First-principles data

Ni$_{2}$OCl$_{2}$ (I4$_{1}$/amd); DFT (PBEsol); N(E) within ~0.2 eV of E$_{F}$ 0.416 states/eV per atom
Ti2MnRh2AuGa2 (P-4m2); AM05; N(E) within ~0.2 eV of E$_{F}$ 0.459 states/eV per atom
intermetallic Ir$_{3}$PdNi$_{4}$ (Pmm2), in the Co$_{3}$PdNi$_{4}$ lattice; r2SCAN meta-GGA; N(E) within ~0.2 eV of E$_{F}$ 1.180 states/eV per atom
niobium sulfide NbS (P6$_{3}$/mmc), starting from the wurtzite structure; MS-PBEl (remark: doubtful); N(E) within ~0.2 eV of E$_{F}$ 1.071 states/eV per atom
intermetallic SrCd$_{5}$Bi$_{4}$ (P-3m1), +1% strain applied along the [11-20] axis; HSE06 hybrid DFT; N(E) within ~0.2 eV of E$_{F}$ 0.180 states/eV per atom
intermetallic ScWMo$_{4}$ (C2/m), +2% strain applied along the [001] axis; r2SCAN meta-GGA; N(E) within ~0.2 eV of E$_{F}$ 0.670 states/eV per atom; E$_{strain}$ 5.994 meV/atom; stress along the uniaxial loading direction (positive for tension) 5.771 GPa
Hf4Cr2IrRh (P4/mmm); DFT-LDA; N(E) within ~0.2 eV of E$_{F}$ 0.869 states/eV per atom; maximum atom-resolved spin moment 0.000 Bohr magnetons; spin polarisation near the Fermi level -14.07 %
Lu$_{5}$CSe$_{4}$ (I4/m); BLYP; N(E) within ~0.2 eV of E$_{F}$ 0.487 states/eV per atom
ordered GaTe$_{0.5}$S$_{0.5}$ (P4/mmm); r2SCAN meta-GGA; N(E) within ~0.2 eV of E$_{F}$ 0.323 states/eV per atom; avg. Fermi velocity v$_{F}$ 9.091 10⁵ m/s
Sc3CoCu2 (P4/mmm); TM; N(E) within ~0.2 eV of E$_{F}$ 0.641 states/eV per atom; spin polarisation near the Fermi level 10.10 %; maximum atom-resolved spin moment 0.802 Bohr magnetons
hafnium zirconium palladium antimonide Hf$_{3}$Zr$_{3}$PdSb$_{2}$ (P-62m); DFT-LDA; N(E) within ~0.2 eV of E$_{F}$ 0.682 states/eV per atom
barium tantalum oxide BaTaO$_{3}$ (Pm-3m); DFT (PBEsol); N(E) within ~0.2 eV of E$_{F}$ 0.229 states/eV per atom; Hill shear modulus 99.92 GPa; VRH-averaged elastic modulus E 256.3 GPa; second-order elastic constant C$_{11}$ 388.3 GPa; second-order elastic constant C$_{12}$ 100.2 GPa; second-order elastic constant C$_{44}$ 77.93 GPa
intermetallic Fe$_{3}$Ni (Immm), P = 8 GPa; BLYP; N(E) within ~0.2 eV of E$_{F}$ 1.057 states/eV per atom; avg. Fermi velocity v$_{F}$ 2.674 10⁵ m/s; spin polarisation near the Fermi level -40.05 %; maximum atom-resolved spin moment 2.517 Bohr magnetons
intermetallic TaTiCo$_{2}$ (P4/mmm); HLE17; N(E) within ~0.2 eV of E$_{F}$ 1.514 states/eV per atom; avg. Fermi velocity v$_{F}$ 2.913 10⁵ m/s
intermetallic PdRu$_{8}$ (I4/mmm); DFT-LDA; N(E) within ~0.2 eV of E$_{F}$ 1.072 states/eV per atom
nickel germanide Ni$_{2}$Ge (P6$_{3}$/mmc), uniaxial strain ∥ [11-20]: +1.6%, transverse dimensions constant; DFT (PBEsol); N(E) within ~0.2 eV of E$_{F}$ 0.616 states/eV per atom; E$_{strain}$ 2.653 meV/atom; stress along the uniaxial loading direction (positive for tension) 4.621 GPa
intermetallic YbNiIn$_{2}$ (Cmcm); HSE12s; N(E) within ~0.2 eV of E$_{F}$ 0.348 states/eV per atom
intermetallic Pt$_{2}$PdNi$_{3}$ (P2/m); BLYP+SOC; N(E) within ~0.2 eV of E$_{F}$ 1.581 states/eV per atom; maximum atom-resolved spin moment 0.628 Bohr magnetons; magnitude of the largest atomic orbital magnetic moment 0.094 Bohr magnetons
intermetallic MnFe$_{2}$PtNi$_{2}$ (C2/m); r²SCAN-L; N(E) within ~0.2 eV of E$_{F}$ 0.671 states/eV per atom; spin polarisation near the Fermi level -42.17 %; maximum atom-resolved spin moment 3.420 Bohr magnetons
monoclinic YHfTi2N4 (P2/m); optPBE-vdW; N(E) within ~0.2 eV of E$_{F}$ 0.398 states/eV per atom
Ca2TaIr4Si3 (P-4m2); MS2; N(E) within ~0.2 eV of E$_{F}$ 0.575 states/eV per atom
B20 PtAl; HSE06 hybrid DFT; N(E) within ~0.2 eV of E$_{F}$ 0.155 states/eV per atom
Pt$_{2}$S$_{2}$SeTe (Cm); MS-PBEl; N(E) within ~0.2 eV of E$_{F}$ 0.181 states/eV per atom
calcium nickel silicide CaNi$_{3}$Si$_{2}$ (P6/mmm), biaxially strained by +1% in the (10-10) plane; r2SCAN meta-GGA; N(E) within ~0.2 eV of E$_{F}$ 0.602 states/eV per atom; E$_{strain}$ 2.236 meV/atom; average of the two in-plane principal stresses (tension taken as positive) 2.775 GPa